DFT results

Within DFT-r2SCAN, HfZrSnC (P6$_3$mc) (remark: metallic, and in good metals electrons carry most of the heat) is found to have an electronic thermal conductivity by Wiedemann Franz at 300 K of 43 W/(m K), a bulk over shear modulus of 1.58, a longitudinal sound speed of 5.28 km/s, a transverse sound speed of 3.09 km/s, a mean sound speed of 3.43 km/s, a Debye temperature of 392 K and a minimum lattice thermal conductivity of 0.94 W/(m K). CoIn2Te4 (I-42m) was studied in r²SCAN+rVV10, where its electron mass (in the ab plane) equals 0.53 m_e and its electron mass (along c) equals 0.34 m_e. Within r²SCAN+rVV10, SrLa4Sb5 (Immm) (remark: metallic, and in good metals electrons carry most of the heat) is found to have a bulk over shear modulus of 2.22, a longitudinal sound speed of 3.74 km/s, a transverse sound speed of 1.99 km/s, a mean sound speed of 2.22 km/s, a Debye temperature of 202 K and a minimum lattice thermal conductivity of 0.40 W/(m K). Within DFT-r2SCAN, K$_3$LaTe$_2$O$_9$ (P6$_3$/mmc) is found to have an energy above hull of 0.0 meV/atom, a cohesive energy of 4.38 eV/atom, a density of 4.51 g/cm³ and a formation energy with spin-orbit coupling of -1.933 eV/atom. La$_2$CoAuC (P4/mmm) was studied in DFT-r2SCAN, where its unscreened plasma energy of free electrons equals 3.19 eV, its least unscreened plasma energy over polarisations equals 2.95 eV, its lowest plasmon equals 12.43 eV, its plasmonic quality −ε1/ε2 at 633 nm equals 0.19, its sunlight absorbed by an opaque piece equals 45 % and its daylight through a 10 nm film equals 32 %. CeCd(PO4)2 (I-4m2) was studied in DFT-r2SCAN, where its formation energy equals -2.65 eV per atom. Within r²SCAN+rVV10 shifted to the HSE06 gap, Tl2(HF2)F (Immm) is found to have a refractive index at long wavelengths of 1.84, an electronic permittivity of 3.39, a refractive index at 589 nm of 1.89, a birefringence at long wavelengths of 0.102, a birefringence at 589 nm of 0.121 and a Abbe number of 22. Within DFT-r2SCAN, zinc-blende BeS (F-43m) is found to have a distance to the next valence band of 0.00 eV. SmMn(SeO$_3$)$_2$Cl (P$\bar{1}$) was studied in r²SCAN+U shifted to the HSE06 gap, where its refractive index at 589 nm (at 56° from b) equals 1.87, its refractive index at 589 nm (at 34° from b) equals 1.88 and its refractive index at 589 nm (at 25° from c) equals 1.91. Ba$_2$CrN$_3$ (Cmcm) was studied in DFT-r2SCAN, where its field gradient Vzz (Ba) equals 11.2 ×10²¹ V/m², its field gradient's asymmetry (Ba) equals 0.28, its quadrupole coupling size (Ba) equals 63.9 MHz, its highest NQR line (Ba) equals 32.3 MHz, its field gradient Vzz (Cr) equals -3.11 ×10²¹ V/m² and its field gradient's asymmetry (Cr) equals 0.28. Within r²SCAN+U, Zr$_9$VO$_{20}$ (P1) is found to have an elastic constant (C44) of 74.2 GPa, an elastic constant (C55) of 48.5 GPa, an elastic constant (C66) of 97.5 GPa, an elastic constant (C14) of 5.5 GPa, an elastic constant (C15) of 20.5 GPa and an elastic constant (C16) of 21.6 GPa. Within DFT-r2SCAN, Lu$_2$Ge$_2$O$_7$ (C2/m) is found to have a distance to the next valence band of 0.10 eV. Within DFT-r2SCAN, NaBaAsF$_6$ (P312) is found to have a hole mass (in the ab plane) of 7.8 m_e and a hole mass (along c) of 4.5 m_e. NbO(PO4) (Cc) was studied in DFT-r2SCAN, where its hole mass (at 5° from [10−1]) equals 2.2 m_e, its hole mass (at 5° from [101]) equals 3.5 m_e and its hole mass (along b) equals 5.7 m_e. Mn$_6$Co$_5$Ge (Cmmm) was studied in DFT-r2SCAN, where its states at the Fermi level per eV per atom of its element (Mn 3d) equals 0.53, its states at the Fermi level per eV per atom of its element (Co 3d) equals 0.50, its states at the Fermi level per eV per atom of its element (Ge 4s) equals 0.027 and its states at the Fermi level per eV per atom of its element (Ge 4p) equals 0.15. rubidium lithium niobium oxide (RbLi4NbO5) (P-1) was studied in DFT-r2SCAN, where its mean Bader basin volume (Rb) equals 22.6 Å³, its mean Bader basin volume (Li) equals 2.9 Å³, its mean Bader basin volume (Nb) equals 9.4 Å³ and its mean Bader basin volume (O) equals 15.7 Å³. terbium copper tin selenide (Tb3CuSnSe7) (P6_3) was studied in DFT-r2SCAN, where its mean electron effective mass equals 0.55 electron masses. Ag2Sc2USe6 (C2/m) was studied in r²SCAN+rVV10, where its mean Bader basin volume (Ag) equals 19.7 Å³, its mean Bader basin volume (Sc) equals 10.8 Å³, its mean Bader basin volume (U) equals 20.1 Å³ and its mean Bader basin volume (Se) equals 31.3 Å³. NiCu$_3$ (Cmmm) was studied in DFT-r2SCAN, where its interband ε2 (0.5 eV) equals 56, its interband ε2 (0.75 eV) equals 42, its interband ε2 (1 eV) equals 28, its interband ε2 (1.25 eV) equals 22, its interband ε2 (1.5 eV) equals 17 and its interband ε2 (2 eV) equals 14. Cs$_2$PdBr$_2$F$_4$ (I4/mmm) was studied in r²SCAN+rVV10, where its electron density of states mass equals 0.99 m_e, its effective density of conduction states at 300 K equals 2.5e+19 per cm³, its distance to the next conduction band equals 1.18 eV, its hole mass equals 1.9 m_e, its hole density of states mass equals 6.8 m_e and its effective density of valence states at 300 K equals 4.5e+20 per cm³. Within r²SCAN+rVV10, C$_{12}$H$_{24}$MnN$_6$O$_8$ (P$\bar{1}$) is found to have a mean electron effective mass of 8.50 electron masses. Ba2InCmTe5 (Cmc21) was studied in r²SCAN+rVV10, where its nearest neighbours (In–Te) equals 2.73 Å, its nearest neighbours (Cm–Te) equals 3.04 Å and its nearest neighbours (Ba–Te) equals 3.47 Å. Within DFT-r2SCAN, Rb3HoTm2O6 (C2/m) is found to have an electron density of states mass of 1.3 m_e, an effective density of conduction states at 300 K of 3.7e+19 per cm³, a distance to the next conduction band of 0.95 eV, a hole mass of 2.1 m_e, a hole density of states mass of 6.8 m_e and an effective density of valence states at 300 K of 4.4e+20 per cm³. Within DFT-r2SCAN, Sr$_3$BO$_5$ (I4/mcm) is found to have a reflectance (450 nm) of 5 %, a reflectance (550 nm) of 3 %, a reflectance (633 nm) of 3 % and a reflectance (650 nm) of 3 %. Within DFT-r2SCAN, CaPd$_3$Al$_2$ (P6/mmm) is found to have a colour CIELAB (L*) of 87, a colour CIELAB (a*) of -2, a colour CIELAB (b*) of 13 and a colour CIELAB (C*) of 13. Within DFT-r2SCAN, SrNiPdZn (R3m) is found to have an absorption of a small sphere in water (400 to 700 nm) of 22 μm²/μm³ and an absorption of a small sphere in water (700 to 1350 nm) of 7.9 μm²/μm³. Within DFT-r2SCAN, AgCuHgSnS$_4$ (I$\bar{4}$) is found to have an electrons per atom (filled shells, Ag 4d) of 9.8, a band centre from the Fermi level (filled shells, Ag 4d) of -3.47 eV, an electrons per atom (filled shells, Cu 3d) of 9.7, a band centre from the Fermi level (filled shells, Cu 3d) of -1.72 eV, an electrons per atom (filled shells, Hg 5d) of 10 and a band centre from the Fermi level (filled shells, Hg 5d) of -7.13 eV. Within DFT-r2SCAN, Sc$_3$Pd$_2$Al (P4/mmm) is found to have a reflectance (450 nm) of 38 %, a reflectance (550 nm) of 49 %, a reflectance (633 nm) of 53 % and a reflectance (650 nm) of 54 %. Nb$_4$CuGaC$_2$ (P$\bar{6}$m2) was studied in DFT-r2SCAN, where its wavelength (dip in reflectance) equals 600 nm and its reflectance (dip in reflectance) equals 45 %. Li$_2$RaSe$_2$ (I4/mmm) was studied in DFT-r2SCAN, where its mean Bader charge (Li) equals 0.87 e, its mean Bader charge (Ra) equals 1.49 e and its mean Bader charge (Se) equals -1.62 e. Within r²SCAN+rVV10, Sr$_2$InPbP (P2$_1$/m) is found to have a permittivity at 633 nm (ε1) of 7.8 and a permittivity at 633 nm (ε2) of 16. Within r²SCAN+rVV10, SeF (P1) is found to have a bulk over shear modulus of 1.61, a longitudinal sound speed of 2.45 km/s, a transverse sound speed of 1.43 km/s, a mean sound speed of 1.59 km/s, a Debye temperature of 175 K and a minimum lattice thermal conductivity of 0.41 W/(m K).